- GeP3 (space group R-3m): DFT (PBE) D(E) averaged from about 0.2 eV below to about 0.2 eV above E_F 0.216 states/eV per atom
- (11-20) ZrTaCN surface (space group P3m1, #156), 6.3 Å film: DFT (PBE) D(E) averaged from about 0.2 eV below to about 0.2 eV above E_F 0.480 states/eV per atom
- Pt-Cu compound PtCu (space group P4mm, #99): DFT (PBE) D(E) averaged from about 0.2 eV below to about 0.2 eV above E_F 0.740 states/eV per atom
- NbMo (space group Cmmm): DFT (PBEsol) D(E) averaged from about 0.2 eV below to about 0.2 eV above E_F 0.630 states/eV per atom, Fermi velocity averaged over the Fermi surface 7.464 10⁵ m/s
- ThSb (thorium antimonide), slab cut parallel to the (001) plane, about 13 Å thick, with Bi for the outermost Sb: DFT (PBEsol) D(E) averaged from about 0.2 eV below to about 0.2 eV above E_F 0.777 states/eV per atom
- Ga-Sn compound GaSn (space group P63/mmc, #194): DFT-LDA D(E) averaged from about 0.2 eV below to about 0.2 eV above E_F 0.486 states/eV per atom, Fermi velocity averaged over the Fermi surface 10.93 10⁵ m/s
- white tin (Sn), (110)-oriented surface, 8.2 Å film: DFT (PBE) D(E) averaged from about 0.2 eV below to about 0.2 eV above E_F 0.640 states/eV per atom
- Ga2NP (space group R3m, #160): DFT (PBEsol) D(E) averaged from about 0.2 eV below to about 0.2 eV above E_F 0.078 states/eV per atom
- delta′-NbN (space group P63/mmc), (10-10) surface, 12.9 Å film: DFT-LDA D(E) averaged from about 0.2 eV below to about 0.2 eV above E_F 0.473 states/eV per atom
- Mg-Sc compound Mg3Sc, slab cut parallel to the (111) plane, about 8 Å thick, with Al for the outermost Mg: DFT (PBEsol) D(E) averaged from about 0.2 eV below to about 0.2 eV above E_F 0.916 states/eV per atom
- Pd-Ni compound PdNi (space group C2/m, #12), (100)-oriented surface, 17.4 Å film: DFT (PBE) D(E) averaged from about 0.2 eV below to about 0.2 eV above E_F 1.627 states/eV per atom, spin polarisation near the Fermi level -80.37 %, largest on-site spin moment 0.927 μ_B
- Li-Sn compound Li2Sn5 (space group P4/mbm, #127), (100)-oriented surface, 15.3 Å film: DFT (PBE) D(E) averaged from about 0.2 eV below to about 0.2 eV above E_F 0.445 states/eV per atom
- Ba-Mn-Au compound BaMnAu2 (space group P4/mmm, #123), (110)-oriented surface, 4.9 Å film: DFT (PBEsol) D(E) averaged from about 0.2 eV below to about 0.2 eV above E_F 0.525 states/eV per atom, spin polarisation near the Fermi level -25.65 %, largest on-site spin moment 4.099 μ_B
- Li-Zn compound LiZn3 (space group P63/mmc, #194), (0001)-oriented surface, 6.6 Å film: DFT (PBE) D(E) averaged from about 0.2 eV below to about 0.2 eV above E_F 0.379 states/eV per atom
- Ni-In compound Ni2In3 (space group P-3m1, #164), (0001)-oriented surface, 21.5 Å film: DFT (PBEsol) D(E) averaged from about 0.2 eV below to about 0.2 eV above E_F 0.376 states/eV per atom
- MnP-type CrP (space group Pnma), (001) surface, 11.8 Å film: DFT (r2SCAN) (remark: doubtful) D(E) averaged from about 0.2 eV below to about 0.2 eV above E_F 0.957 states/eV per atom
- (11-20) hcp Ir surface (space group P63/mmc, #194), 6.9 Å film: DFT (PBE) D(E) averaged from about 0.2 eV below to about 0.2 eV above E_F 1.650 states/eV per atom
- ordered MnSe0.75Te0.25 (space group Amm2, #38), isolated sheet, 1 layer: PBE+D3(BJ) D(E) averaged from about 0.2 eV below to about 0.2 eV above E_F 0.510 states/eV per atom, spin polarisation near the Fermi level 44.22 %, largest on-site spin moment 1.567 μ_B
- (110) bcc Fe surface, 5.9 Å film: DFT (PBE) D(E) averaged from about 0.2 eV below to about 0.2 eV above E_F 1.168 states/eV per atom, spin polarisation near the Fermi level -11.39 %, largest on-site spin moment 2.526 μ_B
- ZrTiSi2, (100) film, about 8 Å thick (on the ordered crystal's own axes), with Ni for the outermost Ti: WC D(E) averaged from about 0.2 eV below to about 0.2 eV above E_F 0.545 states/eV per atom
- Au-Bi compound AuBi2 (space group Fm-3m, #225), (111)-oriented surface, 8.2 Å film: PW91 D(E) averaged from about 0.2 eV below to about 0.2 eV above E_F 0.459 states/eV per atom
- NbWMoS6 (niobium tungsten molybdenum sulfide) (space group Cm, #8), isolated sheet, 1 layer: DFT (PBEsol) D(E) averaged from about 0.2 eV below to about 0.2 eV above E_F 0.370 states/eV per atom
- VO2 (vanadium oxide), slab cut parallel to the (100) plane, about 9 Å thick, with Se for the outermost O: AM05 D(E) averaged from about 0.2 eV below to about 0.2 eV above E_F 0.462 states/eV per atom, spin polarisation near the Fermi level 74.38 %, largest on-site spin moment 1.408 μ_B
- Nb2BP (space group P63/mmc): DFT (PBE) D(E) averaged from about 0.2 eV below to about 0.2 eV above E_F 0.294 states/eV per atom, polycrystalline shear modulus in the Voigt-Reuss-Hill approximation 139.5 GPa, aggregate Young's modulus Y (VRH) 342.0 GPa, elastic modulus C11 336.0 GPa, elastic modulus C12 119.8 GPa, elastic modulus C13 144.1 GPa
- Au-Ag-In compound Au3AgIn (space group P3m1, #156), (11-20)-oriented surface, 9.2 Å film: DFT (r2SCAN) D(E) averaged from about 0.2 eV below to about 0.2 eV above E_F 0.333 states/eV per atom
- PdNiGe (palladium nickel germanide) (space group P3m1, #156), (11-20)-oriented surface, 8.1 Å film: DFT (PBE) D(E) averaged from about 0.2 eV below to about 0.2 eV above E_F 0.749 states/eV per atom
- HfTiNbN3 (hafnium titanium niobium nitride) (space group Imm2, #44), (010)-oriented surface, 6.5 Å film: DFT (PBE) (remark: doubtful) D(E) averaged from about 0.2 eV below to about 0.2 eV above E_F 0.349 states/eV per atom
- PtPdSi2 (platinum palladium silicide) (space group Pmc21, #26), (010)-oriented surface, 6.0 Å film: DFT (r2SCAN) D(E) averaged from about 0.2 eV below to about 0.2 eV above E_F 0.497 states/eV per atom
- ZnPtAs2 (zinc platinum arsenide) (space group R3m, #160), (11-20)-oriented surface, 6.0 Å film: DFT (PBEsol) D(E) averaged from about 0.2 eV below to about 0.2 eV above E_F 0.472 states/eV per atom
- C40 TaGe2: optB88-vdW D(E) averaged from about 0.2 eV below to about 0.2 eV above E_F 0.374 states/eV per atom
- ReCoB (space group Pnma), (100) surface, 11.1 Å film: DFT (r2SCAN) D(E) averaged from about 0.2 eV below to about 0.2 eV above E_F 0.723 states/eV per atom
- La-Ga-Al compound LaGaAl, slab cut parallel to the (100) plane, about 13 Å thick (on the ordered crystal's own axes): vdW-DF-C09 D(E) averaged from about 0.2 eV below to about 0.2 eV above E_F 0.941 states/eV per atom